First-principles data

Crystal & Space group & Case & Method & Bond length Li-Al (at the defect, 64-site cell, one k-point) [Å] & Mean distance from Al to 4 Ge neighbours (for the defect's Al, 64-site cell, one k-point) [Å] & Net spin moment [μB] \\
\hline
diamond-cubic Ge & #227 & Al-Li pair (Al$_\text{Ge}$–Li$_\text{i}$), at the experimental lattice parameters, charge state 0, C_3v symmetry & r²SCAN & 2.546 & 2.462 & 0 \\